Calculated properties

r²SCAN+rVV10 predicts that the 6-cation-layer brookite TiO2(100) slab in vacuum (ε_∥ = +2% (biaxial), both faces clean, (hkl) in the 9.2 × 5.4 × 5.1 Å setting) (remark: the same calculation in HSE06 missed its lab check; the k-mesh can miss a band edge) has an ionisation potential from the bulk valence band maximum averaged over the two faces of 8.04 eV.
r²SCAN+rVV10 predicts that a free-standing (010) film of 6 cation layers cut from non-polar orthorhombic (Pbcn) HfO2 (indexed on a 4.9 × 5.7 × 5.2 Å cell, bare) (remark: the same calculation in HSE06 missed its lab check; the k-mesh can miss a band edge) has an ionisation potential from the bulk valence band maximum averaged over the two faces of 7.83 eV.
HSE06 on r²SCAN+rVV10 geometries gives a free-standing (110) film of 2 cation layers cut from tetragonal (P42/nmc) Hf0.5Zr0.5O2 (indexed on a 3.6 × 3.6 × 5.2 Å cell, Hf and Zr in alternate planes, with 2 × (O replaced by 2 F) on each face per 26 Å² cell) (remark: not checked against measurements; the film left that phase as it relaxed, and what it became depends on the search; the k-mesh can miss a band edge) an ionisation potential averaged over the two faces of 8.62 eV, a mean of the top- and bottom-surface EAs of 2.75 eV and a computed band gap (counting any surface states) of 5.9 eV.
r²SCAN+rVV10 predicts that a freestanding Al2O3 thin film with (001) surfaces and 6 cation layers derived from the bulk θ structure (C2/m) (indices based on a 11.8 × 2.9 × 5.6 Å unit cell, 2×1 supercell, coverage of 2 H2O per 34 Å² on each side) (remark: not checked against measurements; sensitive to the arrangement of H; the k-mesh can miss a band edge) has an ionisation potential averaged over the two faces of 7.00 eV, a mean of the top- and bottom-surface EAs of 1.32 eV and a computed band gap (counting any surface states) of 5.7 eV.
one-shot HSE06 on r²SCAN+rVV10 orbitals and geometries predicts that an m-ZrO2 (-101) slab in vacuum (P21/c, 16 cation layers) (uncovered surfaces) (remark: this method missed its lab check; the k-mesh can miss a band edge) has an ionisation potential from the bulk valence band maximum averaged over the two faces of 7.29 eV.
one-shot HSE06 on r²SCAN+rVV10 orbitals and geometries predicts that a free-standing (100) film of 6 cation layers cut from polar orthorhombic (Pca21) ZrO2 (polar axis c, 1×2 cell, bare, doped with 1 Si for Zr per 51 Å² cell, dopants in the outermost cation layer) (remark: not checked against measurements; the k-mesh can miss a band edge) has an ionisation potential of the dopant-side surface of 8.88 eV, an ionisation energy of the far face of 8.00 eV, a dopant-side electron affinity of 3.99 eV, an EA (far face) of 3.12 eV and a computed band gap (counting any surface states) of 4.9 eV.
r²SCAN+rVV10 predicts that an unsupported w-ZnO(0001) film (P6_3mc, 4 cation layers) (2×2 cell, with 1 × (O²⁻ added on the positive face and O²⁻ taken off on the negative face) per 36 Å² cell) (remark: not checked against measurements; the k-mesh can miss a band edge) has an ionization potential of the positively poled surface of 5.99 eV, an IP on the negative side of the polarization of 6.04 eV, a depth of the conduction band minimum below the vacuum level of the positive polar face of 5.56 eV, a χ (P⁻ surface) of 5.60 eV and a computed band gap (counting any surface states) of 0.4 eV.